We ran rev-vdW-DF2 on cyclo[CH(SiCl)CHCHCHCH] adsorbed on Si/Ti-terminated C54-TiSi2(131) (axes a < b < c) (remark: some starts fell apart, so it may be short-lived) and found that its intra-adsorbate Si–C bond length is 1.93 Å and its d<sub>max</sub>(C-C) within the adsorbate is 1.57 Å.

When cyclo[CH(SiH2)CHCHCHCH] adsorbed on Si-terminated TaSi2(10-12) is calculated with rev-vdW-DF2, the intra-adsorbate Si–C bond length is 1.94 Å and the d<sub>max</sub>(C-C) within the adsorbate is 1.55 Å.